Simulation summary

AuCa2Sb (Fm-3m, #225) was studied in DFT-PBE, where its average volume per atom equals 26.6 Å³ per atom.
Within DFT-r2SCAN, O4Pd3Sc (Pm-3n, #223) is found to have a volumetric mass density of 7.52 g/cm³, a decomposition energy ΔE_d (compound minus competing phases) of 310 meV per atom, a cohesion energy of 4.72 eV atom⁻¹ and a total DOS at the Fermi energy of 0.47 per eV per atom.